compound, space group, case, theory, remark, result
orthorhombic Ta4Pd(010) slab, Fmmm, 9.0 Å film, OFR2, -, electronic density of states near the Fermi level (within about 0.2 eV) 1.009 states/eV per atom
WO2Cl2, -, "S substituting for Cl in a sheet, 25% S", HSE, doubtful, electron affinity 6.66 eV
YPd2Au8, C2/m, "(100) surface, 14.4 Å film", WC, -, workfunction 4.71 eV
monoclinic Ca4Zn4AsP3H4, Cm, -, HSE, -, theoretical Eg 1.65 eV
monoclinic CaCr2Se4, P2/m, "neutral point defect V_{Se} (3-fold site), 28-atom cell", B3PW91, doubtful, theoretical widest band gap in the vicinity of the Fermi level 1.033 eV
FeGa3, P42/mnm, "Au substituting for Ga (2-fold site), 8.33% Au", GGA-PBEsol, "doubtful: the moment doesn't fit the electron count, so bands are partly filled on this k-mesh", net spin magnetisation per cell 1.791 Bohr magnetons; maximum site-projected spin moment 0.945 Bohr magnetons
cubic Zr3NbO, Pm-3m, "point defect C_{O}, 1 in 8", HSE, -, electronic density of states near the Fermi level (within about 0.4 eV) 0.497 states/eV per atom
CrVO4-type indium vanadate, -, "point defect Se_{V}, 1 in 6", r2SCAN+D3(BJ)-ATM, doubtful: it includes the strain energy of another functional's geometry, energy of substitution 7.76 eV
monoclinic Sr2CaPbSe4, P2/m, "neutral point defect V_{Sr} (site 2 of 2), 32-atom cell", GGA-PBEsol, -, theoretical widest band gap in the vicinity of the Fermi level 2.118 eV; theoretical energy separation between the highest filled and lowest empty states 0.000 eV
monoclinic Ba2CaMgCd2P2As2, Cm, -, GGA-PBEsol, -, bulk elastic modulus 51 GPa
triclinic La3Ag3In(001) slab, P-1, 14.6 Å film, r²SCAN, -, ⟨dNN⟩ 2.964 angstrom; slab thickness between the outermost nuclei 12.43 angstrom; minimum nearest-neighbour distance 2.762 angstrom
orthorhombic Pt5NiGe4(010) slab, Amm2, 5.2 Å film, GGA-PBEsol, -, workfunction 5.14 eV
monoclinic Cd2HgZnTe4, Pm, "neutral point defect V_{Hg}, 32-atom cell", GGA-PBEsol, "doubtful: the moment doesn't fit the electron count, so bands are partly filled on this k-mesh", net spin magnetisation per cell 0.693 Bohr magnetons; maximum site-projected spin moment 0.083 Bohr magnetons
Zr6S3Se8Cl, -, "ultrathin sheet, far pair", MACE-MPA-0 (machine-learned potential), -, defect pairing energy (negative when pairing is favourable) 0.230 eV
rhombohedral Sr2AuN(11-20) slab, R3m, 7.6 Å film, HSE, -, theoretical Eg 0.39 eV
monoclinic AgCuF6, C2, -, r²SCAN, doubtful: two programs disagree under PBEsol, mean nearest-neighbour (NN) distance of silver for a coordination number of 6 2.053 angstrom
Pd6Zn2B, Fm-3m, "(111) surface, 13.7 Å film", WC, -, electronic density of states near the Fermi level (within about 0.2 eV) 0.234 states/eV per atom
MgLaNiAl, -, "(110)-cut slab, about 8 Å thick (on the ordered crystal's own axes), with Ga for the outermost Al", r²SCAN, -, workfunction 4.04 eV
Sr3CaZr4O12, P-42m, -, r²SCAN, -, electron band mass 0.75 m_e
PbSnSTe, P21/m, -, HSE, -, cell volume per atom 29.7 Å³ per atom
orthorhombic CeGaO3 (cerium gallate), Pnma, -, HSE, doubtful, theoretical Eg 3.22 eV
orthorhombic Au4In5Sn3, Fmm2, -, SOGGA, -, electronic density of states near the Fermi level (within about 0.4 eV) 0.338 states/eV per atom
rhombohedral Na2AgSbBr6, R3, "point defect S_{Br} (site 1 of 2), 1 in 24", r²SCAN, -, cell length a 7.244 angstrom; lattice constant c 19.57 angstrom; average distance from the dopant site to its 4 nearest neighbors 2.690 angstrom; change in average atomic volume -0.887 %
GaAl2P2Sb, Cm, -, r2SCAN-L, -, electron band mass 0.25 m_e